DFT results

WMoSi4 (P2) (+3% biaxial strain in the (001) plane) was studied in HSE06 (remark: doubtful: it includes the strain energy of another functional's geometry), where its E_strained − E_unstrained equals 25.53 meV/atom.